orthorhombic ordered Cd0.5Zn0.5S0.5Se0.5 in Pmm2, +1.6% (001) biaxial strain, out-of-plane dimension fixed by DFT (PBE) -> average electron effective mass 0.10 m_0
HfTiS2Se2, sheet, +2% biaxial strain in its plane by DFT (PBEsol) (remark: doubtful) -> electronic DOS in a window of about ±0.2 eV centered on the Fermi energy 0.085 states/eV per atom